Simulation summary

With MACE-MPA-0 (machine-learned potential), we obtain for Nb$_{2}$MoRu (space group P4/mmm) a G$_{VRH}$ of 93.85 GPa, a Hill-averaged Young's modulus of 250.9 GPa, a single-crystal elastic constant C11 of 436.2 GPa, a single-crystal elastic constant C12 of 176.6 GPa, a single-crystal elastic constant C13 of 155.1 GPa and a single-crystal elastic constant C33 of 457.5 GPa.

Calculations on Mg2HgZnS4 (space group Cm) with HSE06 yield a photon energy at which the absorption coefficient reaches 10 μm⁻¹ of 3.491 eV, an optical reflectance for 589 nm light of 15.72 %, a refractive index at 589 nm of 2.314, an optical constant k at λ = 589 nm of 0.000, a refractive index at 193 nm of 2.771 and an optical constant k at λ = 193 nm of 0.851.

Calculations on Ti$_{4}$GeC$_{2}$P (space group P-6m2) with r2SCAN yield an average DOS within approximately ±0.2 eV of the Fermi level of 0.379 states/eV per atom.

With LMBJ, we obtain for ordered ZnS$_{0.25}$Se$_{0.75}$ (space group Amm2) (ε = -1.5% along [010], all other strain components zero) a harmonic mean of the directional hole effective masses of 0.429 m₀.